a-InGaZnO4 functionalized with OH at 6.9 groups/nm², Ga atom (in Cl2Ga; bonded to 2 Cl, and to 2 O of the surface) of reacted GaCl3 (split into Cl2Ga (on O) and Cl (on Zn)), at a coverage of 0.86/nm²
functional: PBEsol ΔSCF on r2SCAN+rVV10 geometries
remark: its lab check passed, but had no case like this; one small patch, and a learned potential made the glass; the surface is metastable, as it has a lower form; other products may be lower
core-level Ga 2p3/2 binding-energy shift (relative to the substrate's own line): 1.63 eV